Simulation summary

## Ni$_{5}$GaSe$_{8}$ (space group F$\bar{4}$3m, #216)
r²SCAN results
states at the Fermi level per eV per atom of its element (Ni 3d): 0.41
states at the Fermi level per eV per atom of its element (Ga 4s): 0.009
states at the Fermi level per eV per atom of its element (Ga 4p): 0.031
states at the Fermi level per eV per atom of its element (Se 4p): 0.32

## niobium monoarsenide (space group Pnma, #62)
r²SCAN results
states at the Fermi level per eV per atom of its element (Nb 4d): 0.57
states at the Fermi level per eV per atom of its element (As 4s): 0.011
states at the Fermi level per eV per atom of its element (As 4p): 0.11

## CaPdBi (space group Pnma, #62)
r²SCAN results
states at the Fermi level per eV per atom of its element (Ca 3d): 0.33
states at the Fermi level per eV per atom of its element (Pd 4d): 0.35
states at the Fermi level per eV per atom of its element (Bi 6s): 0.031
states at the Fermi level per eV per atom of its element (Bi 6p): 0.65

## HfZrSb (space group Pnma, #62)
r²SCAN results
states at the Fermi level per eV per atom of its element (Hf 5d): 1.17
states at the Fermi level per eV per atom of its element (Zr 4d): 0.81
states at the Fermi level per eV per atom of its element (Sb 5s): 0.011
states at the Fermi level per eV per atom of its element (Sb 5p): 0.094

## CrAu14Al (space group Amm2)
r²SCAN results
states at the Fermi level per eV per atom of its element (Cr 3d): 0.43
states at the Fermi level per eV per atom of its element (Au 5d): 0.086
states at the Fermi level per eV per atom of its element (Al 3p): 0.39

## Y$_{2}$CuAu (space group Amm2, #38)
r²SCAN results
states at the Fermi level per eV per atom of its element (Y 4d): 1.02
states at the Fermi level per eV per atom of its element (Cu 3d): 0.055
states at the Fermi level per eV per atom of its element (Au 5d): 0.046

## SrPdGa (space group P$\bar{6}$m2, #187)
r²SCAN results
states at the Fermi level per eV per atom of its element (Sr 4d): 0.49
states at the Fermi level per eV per atom of its element (Pd 4d): 0.28
states at the Fermi level per eV per atom of its element (Ga 4s): 0.062
states at the Fermi level per eV per atom of its element (Ga 4p): 1.09

## LaNiIn (space group C2/m, #12)
r²SCAN results
states at the Fermi level per eV per atom of its element (La 5d): 0.65
states at the Fermi level per eV per atom of its element (La 4f): 0.059
states at the Fermi level per eV per atom of its element (Ni 3d): 0.39
states at the Fermi level per eV per atom of its element (In 5s): 0.027
states at the Fermi level per eV per atom of its element (In 5p): 0.26

## NbTeSe (space group P3m1)
r2SCAN+rVV10 results
states at the Fermi level per eV per atom of its element (Nb 4d): 1.48
states at the Fermi level per eV per atom of its element (Te 5s): 0.012
states at the Fermi level per eV per atom of its element (Te 5p): 0.24
states at the Fermi level per eV per atom of its element (Se 4p): 0.32

## PdPt$_{2}$B (space group Pnma, #62)
r²SCAN results
states at the Fermi level per eV per atom of its element (Pd 4d): 0.34
states at the Fermi level per eV per atom of its element (Pt 5d): 0.38
states at the Fermi level per eV per atom of its element (B 2p): 0.18

## Co2TiGa (space group Fm-3m)
r²SCAN results
states at the Fermi level per eV per atom of its element (Co 3d): 0.25
states at the Fermi level per eV per atom of its element (Ti 3d): 0.28
states at the Fermi level per eV per atom of its element (Ga 4s): 0.008
states at the Fermi level per eV per atom of its element (Ga 4p): 0.14

## Mo2FeNi3 (space group P63/mmc)
r²SCAN results
states at the Fermi level per eV per atom of its element (Mo 4d): 0.88
states at the Fermi level per eV per atom of its element (Fe 3d): 0.23
states at the Fermi level per eV per atom of its element (Ni 3d): 0.42

## LaNiAuGa$_{2}$ (space group P4/nmm, #129)
r²SCAN results
states at the Fermi level per eV per atom of its element (La 5d): 0.87
states at the Fermi level per eV per atom of its element (La 4f): 0.077
states at the Fermi level per eV per atom of its element (Ni 3d): 0.51
states at the Fermi level per eV per atom of its element (Au 5d): 0.13
states at the Fermi level per eV per atom of its element (Ga 4s): 0.032
states at the Fermi level per eV per atom of its element (Ga 4p): 0.59

## LaCu$_{4}$Ag$_{8}$ (space group I4/mmm, #139)
r²SCAN results
states at the Fermi level per eV per atom of its element (La 5d): 1.04
states at the Fermi level per eV per atom of its element (La 4f): 0.094
states at the Fermi level per eV per atom of its element (Cu 3d): 0.093
states at the Fermi level per eV per atom of its element (Ag 4d): 0.046

## Cr$_{3}$Pd$_{12}$Ag (space group P4/mmm, #123)
r²SCAN results
states at the Fermi level per eV per atom of its element (Cr 3d): 1.75
states at the Fermi level per eV per atom of its element (Pd 4d): 1.24
states at the Fermi level per eV per atom of its element (Ag 4d): 0.14

## Ba$_{2}$ZnSi (space group P2$_{1}$/m, #11)
r²SCAN results
states at the Fermi level per eV per atom of its element (Ba 5d): 0.36
states at the Fermi level per eV per atom of its element (Zn 3d): 0.003
states at the Fermi level per eV per atom of its element (Si 3p): 0.23

## Sr$_{2}$AuAs$_{2}$ (space group C2/m, #12)
r2SCAN+rVV10 results
states at the Fermi level per eV per atom of its element (Sr 4d): 0.023
states at the Fermi level per eV per atom of its element (Au 5d): 0.017
states at the Fermi level per eV per atom of its element (As 4s): 0.011
states at the Fermi level per eV per atom of its element (As 4p): 0.051

## TiNi$_{4}$Zn$_{5}$ (space group P4/mmm, #123)
r²SCAN results
states at the Fermi level per eV per atom of its element (Ti 3d): 1.11
states at the Fermi level per eV per atom of its element (Ni 3d): 0.48
states at the Fermi level per eV per atom of its element (Zn 3d): 0.013

## CaCrC (space group P4/nmm, #129)
r2SCAN+rVV10 results
states at the Fermi level per eV per atom of its element (Ca 3d): 0.31
states at the Fermi level per eV per atom of its element (Cr 3d): 0.72
states at the Fermi level per eV per atom of its element (C 2p): 0.14

## MnFe$_{4}$ (space group I4/m, #87)
r²SCAN results
states at the Fermi level per eV per atom of its element (Mn 3d): 0.50
states at the Fermi level per eV per atom of its element (Fe 3d): 0.66

## Ta$_{3}$V$_{8}$Mo (space group P3m1, #156)
r²SCAN results
states at the Fermi level per eV per atom of its element (Ta 5d): 0.21
states at the Fermi level per eV per atom of its element (V 3d): 0.59
states at the Fermi level per eV per atom of its element (Mo 4d): 0.24

## MgZr$_{2}$Ir$_{9}$ (space group P4/mmm, #123)
r²SCAN results
states at the Fermi level per eV per atom of its element (Zr 4d): 0.42
states at the Fermi level per eV per atom of its element (Ir 5d): 0.83

## CrNi (space group P4/mmm, #123)
r²SCAN results
states at the Fermi level per eV per atom of its element (Cr 3d): 0.73
states at the Fermi level per eV per atom of its element (Ni 3d): 0.69

## BaPtCuIn$_{5}$ (space group Imm2, #44)
r²SCAN results
states at the Fermi level per eV per atom of its element (Ba 5d): 0.35
states at the Fermi level per eV per atom of its element (Pt 5d): 0.23
states at the Fermi level per eV per atom of its element (Cu 3d): 0.090
states at the Fermi level per eV per atom of its element (In 5s): 0.074
states at the Fermi level per eV per atom of its element (In 5p): 0.28

## ScZr$_{2}$Cu$_{4}$Si$_{4}$ (space group Immm, #71)
r²SCAN results
states at the Fermi level per eV per atom of its element (Sc 3d): 0.75
states at the Fermi level per eV per atom of its element (Zr 4d): 0.83
states at the Fermi level per eV per atom of its element (Cu 3d): 0.084
states at the Fermi level per eV per atom of its element (Si 3p): 0.14

## Ni$_{4}$CuAl$_{3}$ (space group P4/mmm, #123)
r²SCAN results
states at the Fermi level per eV per atom of its element (Ni 3d): 0.56
states at the Fermi level per eV per atom of its element (Cu 3d): 0.11
states at the Fermi level per eV per atom of its element (Al 3p): 0.25

## YbCo6Ge6 (space group P6/mmm)
r²SCAN results
states at the Fermi level per eV per atom of its element (Yb 5d): 0.21
states at the Fermi level per eV per atom of its element (Yb 4f): 0.89
states at the Fermi level per eV per atom of its element (Co 3d): 0.69
states at the Fermi level per eV per atom of its element (Ge 4s): 0.022
states at the Fermi level per eV per atom of its element (Ge 4p): 0.16

## La2Pt4GeP3 (space group P-4m2)
r²SCAN results
states at the Fermi level per eV per atom of its element (La 5d): 0.31
states at the Fermi level per eV per atom of its element (La 4f): 0.075
states at the Fermi level per eV per atom of its element (Pt 5d): 0.28
states at the Fermi level per eV per atom of its element (Ge 4s): 0.071
states at the Fermi level per eV per atom of its element (Ge 4p): 0.27
states at the Fermi level per eV per atom of its element (P 3p): 0.28

## LaCu$_{2}$P$_{2}$ (space group P$\bar{3}$m1, #164)
r²SCAN results
states at the Fermi level per eV per atom of its element (La 5d): 0.41
states at the Fermi level per eV per atom of its element (La 4f): 0.13
states at the Fermi level per eV per atom of its element (Cu 3d): 0.38
states at the Fermi level per eV per atom of its element (P 3p): 0.72

## RbK₂(CO₃)₂ (space group #166)
r²SCAN results
states at the Fermi level per eV per atom of its element (C 2p): 0.001
states at the Fermi level per eV per atom of its element (O 2p): 0.93

## YSc$_{7}$ (space group Immm, #71)
r²SCAN results
states at the Fermi level per eV per atom of its element (Y 4d): 0.92
states at the Fermi level per eV per atom of its element (Sc 3d): 0.74

## AgCuPuS$_{3}$ (space group P$\bar{1}$, #2)
r²SCAN results
states at the Fermi level per eV per atom of its element (Ag 4d): 0.015
states at the Fermi level per eV per atom of its element (Cu 3d): 0.21
states at the Fermi level per eV per atom of its element (Pu 6d): 0.048
states at the Fermi level per eV per atom of its element (Pu 5f): 1.69
states at the Fermi level per eV per atom of its element (S 3p): 0.10